DFT results

Compound; Space group; Method; Remark; Result
Fm-3m Mg2Ge(110) on F-43m YPtSb(110); -; r²SCAN+rVV10 with HSE06 band edges; -; "VBO (Mg2Ge − YPtSb) -0.689 eV; CBO (Mg2Ge − YPtSb) -0.910 eV"
monolayer LaOI stacked on monolayer In2Se3-oct; -; r²SCAN+rVV10 with HSE06 band edges; -; CBO (LaOI − In2Se3-oct) 2.88 eV
monolayer PbFI stacked on monolayer WSe2; -; r²SCAN+rVV10; -; "interfacial binding energy (Eb) 12.8 meV/Å²; van der Waals gap 3.69 Å; interface dipole (ID) -0.0744 eV"
film of CuGaO2 (01-12) on AgI (110); -; r²SCAN+rVV10 with HSE06 band edges; -; "VBO (CuGaO2 − AgI) -0.164 eV; CBO (CuGaO2 − AgI) 0.000541 eV"
C2/m CoGe(100) on F-43m SiC(110); -; r²SCAN+rVV10; this method failed a lab check: work of separation; work of separation per unit area 2.84 J/m2
Bi2 S2 Se1; Pnma, No. 62; r²SCAN+D4; -; net magnetization 0.00 μ_B/atom
film of RbDyS2 (0001) on hexagonal MoTe2 (0001); -; r²SCAN+rVV10 with HSE06 band edges; 4f levels left out; "VBO (RbDyS2 − MoTe2) 0.724 eV; CBO (RbDyS2 − MoTe2) 2.66 eV"
Cu6 Nb1 Ta1 Te8; P-4m2, No. 115; DFT-r2SCAN; -; incompressibility 34 GPa
SrCaSi (001)/InP (111)B; -; r²SCAN+rVV10; -; "work of separation per unit area 1.67 J/m2; shortest interatomic distance across the interface 2.30 Å; dipole-induced potential shift at the interface -2.84 eV"
NiGe (101)/Ge (111); -; r²SCAN+rVV10; this method failed a lab check: work of separation; work of separation per unit area 2.15 J/m2
SiC (110) [F-43m]/Ge2Sb2Te5 (0001); -; r²SCAN+rVV10; -; "work of separation per unit area 0.979 J/m2; shortest interatomic distance across the interface 2.13 Å; dipole-induced potential shift at the interface 0.608 eV"
Ibam Ba2ZnAs2(110) on I-42d CuGaSe2(101); -; r²SCAN+rVV10 with HSE06 band edges; -; "VBO (Ba2ZnAs2 − CuGaSe2) 1.10 eV; CBO (Ba2ZnAs2 − CuGaSe2) 0.849 eV"
Fm-3m TiN(100) on Pm-3m ZrRu(100), fit 4; -; r²SCAN+rVV10; -; "work of separation per unit area 2.80 J/m2; shortest interatomic distance across the interface 2.08 Å; contact potential difference Φ(TiN) − Φ(ZrRu) -1.17 eV"
SiO2 (001) [P41212]/GaGeTe (0001); -; r²SCAN+rVV10; -; "work of separation per unit area 0.506 J/m2; shortest interatomic distance across the interface 2.48 Å; dipole-induced potential shift at the interface 2.83 eV"
Si6 Ti2 W1; C222, No. 21; r²SCAN+rVV10; -; adhesion energy per unit area on Zn(0001) calculated with r2SCAN+rVV10 2.05 J/m2
SnSe (100) [Pnma]/SnS (100); -; r²SCAN+rVV10; -; "work of separation per unit area 0.561 J/m2; shortest interatomic distance across the interface 3.46 Å; dipole-induced potential shift at the interface -0.0353 eV"
ZnSe/ZnTe0.3125S0.6875 heterostructure on a (001) Zn0.25Mg0.75S substrate; -; HSE06 with spin–orbit coupling; -; "CBO (ZnTe0.3125S0.6875 − ZnSe) 0.0691 eV; VBO (ZnSe − ZnTe0.3125S0.6875) -0.351 eV; calculated Eg(ZnSe) 2.33 eV; calculated Eg(ZnS0.6875Te0.3125) 2.05 eV"
Hf3Lu gate on amorphous HfO2; -; DFT-r2SCAN; a learned potential made the glass; "vacuum work function of the electrode cleaved from the insulator 3.29 eV; W_sep (unrelaxed) 3.54 J/m2"
AlSb0.375As0.625/In0.625Ga0.375As0.25P0.75 heterostructure on a (001) InP substrate; -; HSE06 with spin–orbit coupling; -; "CBO (In0.625Ga0.375As0.25P0.75 − AlSb0.375As0.625) -0.549 eV; VBO (AlSb0.375As0.625 − In0.625Ga0.375As0.25P0.75) 0.166 eV; calculated Eg(AlAs0.625Sb0.375) 1.52 eV; calculated Eg(In0.625Ga0.375As0.25P0.75) 1.14 eV"
TbZn (110) contact on trigonal GeO2 (10-11); -; r²SCAN+rVV10 with HSE06 band edges; "this method failed a lab check: a barrier's change between two metals on one substrate; 4f levels left out"; "Ec − EF at the interface 0.235 eV; EF − Ev at the interface 5.20 eV"
β-Ga1.25Al0.75O3/β-Ga0.5Al1.5O3 heterostructure on a (001) β-Ga0.5Al1.5O3 substrate; -; a dielectric-dependent hybrid with spin–orbit coupling; -; "CBO (β-Ga0.5Al1.5O3 − β-Ga1.25Al0.75O3) 0.744 eV; calculated Eg(β-Ga1.25Al0.75O3) 6.11 eV; calculated Eg(β-Ga0.5Al1.5O3) 7.04 eV"
Au (100)/SiB3 (100), lattice match 4; -; r²SCAN+rVV10; this method failed a lab check: work of separation; work of separation per unit area 3.01 J/m2
film of Cu (111) on Sr-terminated SrZrO3 (101); -; r²SCAN+rVV10 with HSE06 band edges; -; Ec − EF at the interface 1.87 eV
SrHfO3/La0.5Y0.5Sc0.25In0.75O3 heterostructure on a (001) SrHfO3 substrate; -; a dielectric-dependent hybrid with spin–orbit coupling; -; "VBO (SrHfO3 − La0.5Y0.5Sc0.25In0.75O3) -0.594 eV; calculated Eg(SrHfO3) 6.44 eV; calculated Eg(La0.5Y0.5Sc0.25In0.75O3) 5.34 eV"